Calculated properties

formula  symmetry  system  functional  remark  result  measured
VMg2O4  Fd-3m  Pd_{Mg}, 1/16 substitution  DFT (r2SCAN)  -  spin polarisation near the Fermi level 99.87 %; net spin moment of the cell 6 μB; largest spin moment on one atom 1.052 μB  -
SrRuFeGe2  I-4m2  -  DFT (PBEsol)  -  density of states within about 0.2 eV of the Fermi level 0.783 states/eV per atom; spin polarisation near the Fermi level -55.46 %; largest spin moment on one atom 1.721 μB  -
Ge2Si5C  P3m1  neutral C_{Si} (site 4 of 5), 32-atom simulation cell, with respect to the elemental phases  DFT (PBEsol)  -  formation energy 1.16 eV  -
Pb5S3Se2  C2/m  P substituting for S (site 1 of 2), 1 in 9  hybrid DFT (HSE06)  -  calculated widest gap near the Fermi level 0.557 eV; calculated gap between filled and empty levels 0.000 eV  -
CrS2  Pa-3  Cl substituting for S, 12.5% Cl  DFT (r2SCAN)  doubtful  spin polarisation near the Fermi level 67.17 %  -
LaCuO3  P21/c  -  hybrid DFT (HSE06)  -  formation energy -1.94 eV per atom  -
Al3Co  P6_3/mmc  neutral Al_{Co}, 32 atoms per supercell  DFT (r2SCAN)  -  mean outward shift of the defect site's first shell of neighbours 0.060 Å; largest shift of a host atom 0.097 Å  -
PdPtZrSc  F-43m  -  r²SCAN-L  -  density of states within about 0.2 eV of the Fermi level 0.863 states/eV per atom; mean Fermi velocity 4.358 10⁵ m/s  -
MnKCO3F  P-6c2  -  hybrid DFT (HSE06)  not the ground state  lattice constant a 5.161 Å; lattice constant c 8.482 Å  -
niobia  P-1  Sn_{Nb}, 1/8 substitution  SOGGA11  doubtful: it includes the strain energy of another functional's geometry  substitution energy 6.03 eV  -
Ga2In2N3As  Cm  -  DFT (PBEsol)  -  formation energy -0.04 eV per atom  -
C40 titanium disilicide  P6_222  (0001) surface plane, 6.5-Å-thick slab  TM  -  work function 3.77 eV  TiSi2 (Fddd): work function = 3.95 eV